Computed values

- Pt in Fm-3m, [011] step on the (100) surface, vicinal model: unreconstructed (11 -1 1), single-height steps, terrace width = 15.2 Å: DFT (PBEsol) decrease in step formation energy per step period upon structural relaxation 206 meV, excess broken bonds over the flat terrace per repeat unit of the step edge (bond length ≤ 3.32 Å) 1, periodicity L along the step direction 2.77 Å, height of the surface step 1.96 Å
- a single Cr adatom on monolayer 1T-ZrS2: r²SCAN+rVV10 (remark: may depend on the cell and k-mesh) shortest interatomic distance to S at the top of the lowest hopping barrier 2.32 Å, saddle-point height over the outermost atom of the clean surface, lowest-energy hopping path 1.29 Å, q_Bader(TS), lowest-barrier hop 0.92 e, Hirshfeld spin moment (absolute value) of the diffusing adatom at the top of the lowest hopping barrier 4.35 μB
- ZrC in Fm-3m, Sn migration by the vacancy mechanism, on C's site, paired with a vacancy of C: r2SCAN meta-GGA (remark: not checked against measurements) vacancy–solute binding energy, positive for attraction 0.18 eV
- rutile TiO2, Ir dopant on a Ti site (Ir_Ti), net magnetization 2 μB (q = +1), 1 μB (q = 0): r2SCAN meta-GGA (remark: depends on the cell's size) mass-weighted lattice relaxation ΔQ between the +1 and 0 charge states 1.47 amu^½ Å, maximum atomic displacement between charge states +1 and 0 0.07 Å
- diamond cubic Si, Al–N complex (Al_Si–N_Si), charge -1, Cs symmetry, local vibrational mode: the highest of 2: r2SCAN meta-GGA proportion of the vibrational mode's kinetic energy localised on the nitrogen of the defect 0.78, mode KE fraction on one Si at 1.80 Å from defect N (higher of 2 values) 0.11, mode KE fraction on one Si at 1.80 Å from defect N (lower of 2 values) 0.10, displacement angle θ relative to ⟨110⟩ (defect N) 2 deg
- monoclinic ZrO2, La–Ti complex (La_Zr–Ti_Zr), ground-state structure at each charge state q: r2SCAN meta-GGA (remark: the supercell may bias an open shell's anisotropy; not checked against measurements) dΔE_f/dε for (001) in-plane biaxial strain (positive in tension), q = -2, εF = 0 at the VBM -216 meV/%, strain coefficient of the formation energy for uniaxial stress along [100], tension positive, charge state q = -2, EF = VBM -132 meV/%
- SiHCl2 adsorbed on the Si-terminated (011) surface of MnP-type RhSi (axes b < a < c) with 20.2 Rh per nm² adsorbed beforehand, 1.58 nm² of surface per periodic cell: optB88-vdW//rev-vdW-DF2 (remark: the same calculation in rev-vdW-DF2 missed its lab check on clean surfaces) formation energy w.r.t. HCl(g) + SiH4(g) + H2(g) -4.32 eV
- amorphous In-Zn-O with In:Zn = 1:1, O atom (neighbours In at 2.04 Å (which has 5 O), In at 2.12 Å (5 O), In at 2.27 Å (6 O); 3.03 Å from the defect) at an O vacancy (charge +2; the missing O was bonded to 4 In; nearest metals In at 2.6 Å, In at 2.7 Å, In at 2.7 Å, In at 2.8 Å and Zn at 3.4 Å): r²SCAN with a full core hole (remark: such values missed their lab check; a learned potential made the glass; includes a lasting rearrangement of the glass) oxygen K-edge absorption threshold shift ΔE relative to the same atom in the absence of the defect 0.08 eV, E_centroid(with defect) − E_centroid(without defect) for the same atom's O K-edge absorption -0.05 eV
- HCOOH(ad) on an Ir(111) slab preloaded with 1.9 C5H4Et groups per nm², 1.61 nm² of surface per periodic cell: optB88-vdW//rev-vdW-DF2 (remark: the same calculation in rev-vdW-DF2 missed its lab check on clean surfaces) adsorption energy (negative values indicate binding) -0.71 eV
- isolated Hf⁰–Hg⁰ atom pair, pair energy minus the sum of the isolated-atom energies, lowest state found: scalar-relativistic r²SCAN (remark: not checked against measurements; lacks spin-orbit coupling, which matters here) potential energy of interaction with the atoms 1.8 Å apart 11.04 eV, potential energy of interaction with the atoms 2 Å apart 4.830 eV, potential energy of interaction with the atoms 2.2 Å apart 1.801 eV, potential energy of interaction with the atoms 2.4 Å apart 0.425 eV, potential energy of interaction with the atoms 2.6 Å apart -0.148 eV, potential energy of interaction with the atoms 2.8 Å apart -0.337 eV
- reaction Mo(cyclo[CCHCHCHCH])(Cp)* → Mo(Cp)* + cyclo[CCHCHCHCH]* on Si-terminated Mo5Si3(110): rev-vdW-DF2 breaking Mo-C bond distance at the TS 3.04 Å, transition-state imaginary-mode wavenumber with immobile slab atoms, sign dropped 147 1/cm, net atomic Bader charges summed over the adsorbate in the transition state -0.35 e, ΔE_ZPE‡ for the forward reaction -0.05 eV
- clean cubic TaN(100) in a distorted geometry, Ti atom (bonded to 4 Cl, and to N and 2 Ta of the surface) of intact adsorbed TiCl4, at a coverage of 0.65/nm²: RPBE ΔSCF on r²SCAN+rVV10 geometries (remark: not checked against measurements; the thin slab distorts; the surface is metastable, as it has a lower form; the slab is probably too thin, so it may be 0.4 eV off; less sure for a transition metal in a compound) Ti 2p3/2 BE shift from Ti with 4 bonded Cl neighbors in TiCl4 vapor (WF of the adsorbate-free surface added) -6.93 eV
- In-Ga-Zn oxide (amorphous, 2:1:2 metal atomic ratio), O atom (bonded to 3 In and 1 Ga; 2.49 Å from the defect) at an O vacancy (charge 0; the missing O was bonded to 2 In and 1 Ga; nearest metals In at 1.5 Å, In at 2.0 Å, Ga at 2.1 Å, Ga at 3.2 Å and Zn at 3.4 Å): r2SCAN meta-GGA (remark: not checked against measurements; a learned potential made the glass; with the core hole its sign may differ) initial-state chemical shift of the O 1s binding energy from its mean in the defect-free film 0.06 eV, change in the atom's initial-state O 1s binding energy on introducing the defect 0.38 eV
- hydrogen interstitial near the heterointerface of an amorphous HfO2 film on amorphous Al2O3, host a-HfO2, depth from interface 1: 5.8 Å, bonded neighbors: 1 O at q = +1, 3 Hf at q = -1: HSE06 hybrid DFT (remark: one site in one model; shallow levels aren't counted; its depth differs with its charge) stable defect charge at EF − EV = 0, with EV that of a-HfO2 1 e, stable defect charge for the Fermi level at the bottom of the conduction band of amorphous HfO2 -1 e
- hydroxylated bixbyite In2O3(111) surface with 3.4 bridging OH groups per nm², surface In atom (bonded to 5 O, and to O of the adsorbate; 1.4 Å below the adsorbate-free surface's top heavy atom; one of 2 alike) beside reacted hexafluoroacetylacetone (enol) (split into C5HF6O2 (on In) and H (on O)), at a coverage of 0.56/nm²: HSE06 ΔSCF on r²SCAN+rVV10 geometries (remark: its lab check passed, but had no case like this; other products may be lower) In 3d5/2 binding energy shift relative to the substrate peak 0.31 eV
- amorphous In-Ga-O with In:Ga = 1:2, Ga atom (bonded to 4 O; 3.76 Å from the defect) at interstitial H (charge +1; as a hydroxyl; nearest metals Ga at 2.4 Å, In at 2.8 Å, Ga at 2.8 Å, In at 3.0 Å and Ga at 3.1 Å): HSE06 on r²SCAN geometries (remark: such values missed their lab check; a learned potential made the glass) nuclear quadrupole coupling constant C_Q of ⁷¹Ga 13.3 MHz
- elementary step HBr* → Br* + H* on the Al-terminated Al3Ta(110) surface bearing 7.2 pre-adsorbed Br per nm², 1.4 nm² of surface per periodic cell: optB88-vdW//rev-vdW-DF2 (remark: the same calculation in rev-vdW-DF2 missed its lab check on clean surfaces' barriers; the layer has a lower arrangement that the search missed; the surface itself rearranges; may include a further rebuilding of the surface; any barrier to entering the layer is left out; the saddle is mainly another motion than the bond's breaking) energy of the activated complex relative to the reactant in the gas phase 0.06 eV
- Al3Ru2 in I4/mmm, vacancy-mediated migration of Zr, initial configuration Zr on Ru site plus V(Ru), ground-state pair has Zr shifted to the Al site: RPBE on r²SCAN geometries (remark: not checked against measurements; the host rearranges differently round the pair and the lone vacancy) vacancy–solute binding energy, positive for attraction 0.18 eV
- CuBe in Pm-3m, cleavage on the (211) plane, cut between atomic planes 1.09 Å apart, with Cu and Be outermost on both sides: r2SCAN meta-GGA (remark: not checked against measurements) ideal work of separation to form two surfaces relaxed with (1×1) periodicity 4.33 J/m², unrelaxed work of separation (both surfaces combined) 4.73 J/m², ideal cleavage strength (rigid separation) 29.1 GPa, critical opening δc at peak cohesive stress 0.6 Å, unrelaxed cleavage energy per broken bond 0.32 eV
- reconstructed NH2- and NH-terminated amorphous Si3N4 surface with 6.9 HF/nm² added, recoil ejection of SiF2 from the surface, 14.59 eV recoil of SiF2 as a whole along the outward surface normal, 2 Si-N bonds to the surface, Si 3.41 Å below the highest atom, 1.16 nm² cell, 0 K, single trajectory, departing fragment = kicked atoms plus any ligands still attached, minus any atoms that broke away: r²SCAN molecular dynamics (remark: a learned potential made the glass) departing fragment's kinetic energy normal to the surface at 8.26 fs 12.18 eV, departing fragment's kinetic energy normal to the surface at 17.06 fs 8.45 eV, departing fragment's kinetic energy normal to the surface at 29.06 fs 4.60 eV, departing fragment's kinetic energy normal to the surface at 47.06 fs 1.50 eV, departing fragment's kinetic energy normal to the surface at 79.44 fs 0.52 eV, departing fragment's kinetic energy normal to the surface at 120.56 fs 0.55 eV
- p(2×2) asymmetric-dimer phase of clean Si0.5Ge0.5(100), Ru atom (bonded to 8 C, and to Si and Ge of the surface) of intact adsorbed RuCp2, at a coverage of 0.82/nm²: PBEsol ΔSCF on r²SCAN+rVV10 geometries (remark: not checked against measurements; one random arrangement of the alloy; partly dissociated, with a bond stretched by over 18%; less sure for a transition metal in a compound) core-level Ru 3d5/2 binding-energy shift (relative to Ru bonded to 10 C in gaseous RuCp2) -0.41 eV
- Ru(0001) surface with a monolayer of hydrogen adsorbed at fcc hollow sites, Al atom (in a molecule with no bond to the surface; bonded to O and 2 C) of intact adsorbed AlMe2(OiPr), at a coverage of 0.99/nm²: r²SCAN on r²SCAN+rVV10 geometries (remark: at best metastable, as a reacted form is lower) Bader effective charge of aluminum in the ground state 2.29 e
- amorphous SiO2 with 4.1 F/nm², ligand transfer F* + Al(C2H5)3 → C2H5* + AlF(C2H5)2, which hands C2H5 to a top Si atom (originally bonded to 3 O and 1 F), simulation cell with a 1.45 nm² cross-section parallel to the surface: rev-vdW-DF2//r²SCAN+rVV10 (remark: not checked against measurements; one patch of a glass that a learned potential made; the surface is metastable, as it has a lower form) E_ads of the reactant prior to reaction (more negative = stronger binding) -0.58 eV, reaction energy from the separated reactants to the separated products -0.85 eV, reaction energy from the separated reactants to the adsorbed products, before desorption -1.09 eV, desorption energy of the volatile product 0.24 eV
- α-quartz GeO2, H–H complex (H_i–H_i), charge 0, C2 symmetry, local vibrational mode: the 2nd highest of 5, a rattling of H2 mixed with its rotation, which is far from harmonic, in a phonon gap: HSE06 at r²SCAN's lattice (remark: its lab check passed, but had no case like this) harmonic vibrational wavenumber 781 1/cm
- IrSi in Pnma, vacancy-mediated migration of Ga, Si-site species + V_Si pair, cell setting b < a < c, chemical-potential range cut off by elemental precipitation or spontaneous vacancies, stability against other compounds not imposed: optB86b-vdW on r²SCAN geometries (remark: the same calculation in r2SCAN missed its lab check; diffusion in real samples may be far faster) Ir-rich activation energy for diffusion via equilibrium vacancies 3.18 eV, Si-rich activation energy for diffusion via equilibrium vacancies 4.48 eV
- GaN (000-1) surface, 2×2, Ga adatoms, otherwise adsorbate-free, reaction NH2N(CH3)2(g) → NH2* + N(CH3)2* (dissociative adsorption; NH2 goes to the N rest atom and N(CH3)2 to the Ga adatom) at an adatom and the nearest rest atom (bare Ga and bare N), cell cross-section 1.05 nm² parallel to the surface: r²SCAN+rVV10 formed N-N bond length in the final state (FS) 1.48 Å, d(N-Ga) of the new bond, product 1.83 Å
- bare (110) face of W, one impact of a neutral 25 eV Xe atom, perpendicular impact, aimed 0.87 Å laterally from a surface W atom at the very top and 0.84 Å from a deeper W atom 2.1 Å beneath the top, 0 K slab: r²SCAN molecular dynamics (remark: one trajectory, not a mean) final Ek(remaining atoms) at t = 430 fs 3.58 eV, ΔPE at the last time step (430 fs) 6.20 eV, total energy absorbed by the damping that represents the bulk at the final time of 430 fs 10.11 eV
- β-phase Ga2O3 (C2/m) at a doping level of 1.6×10²¹ cm⁻³ (Pb substituting for 4.17% of the Ga atoms), r2SCAN cell dimensions of the dopant-free crystal, periodic neutral dopants on 6-coordinate sites with O ligands, local point group m, spin-orbit effects excluded: r2SCAN meta-GGA (remark: not checked against measurements; another form is close in energy, and other methods may prefer it; its carriers are neither clearly free nor bound) doping-induced valence band edge shift (aligned at the host cores) -0.015 eV, Bloch spectral weight of the VB edge 91 %, Pb share of the VB edge 0.3 %, Ev(minority spin) − Ev(majority spin) 0.032 eV
- gaseous YCl3(NCMe), name: (acetonitrile)trichloroyttrium: PBE0-D3(BJ)//ωB97X-D3(BJ) (remark: not checked against measurements) EA (adiabatic, to the rearranged anion) 1.55 eV, anion vertical detachment energy (after anion rearrangement) 3.54 eV
- Sc,P-codoped polar orthorhombic HfO2 (Pca2₁) with 3.12% Sc and 3.12% P on the cation sites, zero external stress, one Hf30ScPO64 SQS supercell, one domain, index 1 for the long axis and 3 for the polar axis, pointing along P relative to fluorite: DFT-LDA (remark: not checked against measurements) stiffness matrix element C44 89 GPa, stiffness matrix element C55 90 GPa, stiffness matrix element C66 128 GPa
- reaction SiH3CH3* → CH3* + SiH3* on Si-terminated PtSi(011) (axes b < a < c) precovered with 3.8 CH3 per nm², 1.58 nm² of surface per periodic cell: RPBE//rev-vdW-DF2 reverse barrier referenced to the products adsorbed separately 2.75 eV, energy of the activated complex relative to the reactant in the gas phase 1.85 eV
- Lu-substituted wurtzite GaN (33.3% cation-site substitution), (0001) film, -2% biaxial strain, one Ga32Lu16N48 SQS, lowest-barrier unconstrained switching path found, 48 f.u.: DFT-LDA (remark: not checked against measurements) ferroelectric switching barrier 78.7 meV per formula unit